Al3CrO6 in Pc | r2SCAN+U and HSE06 | high-frequency dielectric constant 3.56 | ε_ionic 6.52 | refractive index (RI) 1.89 | linear birefringence 0.026 | sub-bandgap reflectance 0.094 | electronic polarizability 9.69 Å³ per formula unit
orthorhombic CaO3V | hybrid DFT (HSE06) | high-frequency dielectric constant 5.76 | refractive index (RI) 2.40 | linear birefringence 0.112 | sub-bandgap reflectance 0.170 | electronic polarizability 7.89 Å³ per formula unit
taaffeite (Al8BeMg3O16) | hybrid DFT (HSE06) | high-frequency dielectric constant 2.89 | refractive index (RI) 1.70 | linear birefringence 0.004 | sub-bandgap reflectance 0.067 | electronic polarizability 23.6 Å³ per formula unit [lab value: refractive index 1.721 (taaffeite, at 589 nm, single value), size of the birefringence 0.004 (taaffeite, single crystal, natural gem)]
CaF6Fe in P-1 | r2SCAN+U and HSE06 | high-frequency dielectric constant 2.45 | ε_ionic 4.37 | refractive index (RI) 1.56 | linear birefringence 0.042 | sub-bandgap reflectance 0.048 | electronic polarizability 8.57 Å³ per formula unit
K3NdO8V2 in P21/m | DFT (r2SCAN) (remark: has imaginary modes) | high-frequency dielectric constant 3.22 | refractive index (RI) 1.79 | linear birefringence 0.077 | sub-bandgap reflectance 0.081 | electronic polarizability 22.4 Å³ per formula unit | highest polar LO phonon frequency 940 cm⁻¹
EuCuSeF in P4/nmm | hybrid DFT (HSE06) | high-frequency dielectric constant 5.59 | refractive index (RI) 2.36 | linear birefringence 0.318 | sub-bandgap reflectance 0.164 | electronic polarizability 10.2 Å³ per formula unit
CaO4Zn3 in Cm | DFT (r2SCAN) | high-frequency dielectric constant 4.01 | ε_ionic 5.11 | refractive index (RI) 2.00 | linear birefringence 0.032 | sub-bandgap reflectance 0.111 | electronic polarizability 12.5 Å³ per formula unit
RbUO2(NO3)3 in R-3c | DFT (r2SCAN) | high-frequency dielectric constant 2.49 | ε_ionic 2.16 | refractive index (RI) 1.58 | linear birefringence 0.190 | sub-bandgap reflectance 0.050 | electronic polarizability 19.1 Å³ per formula unit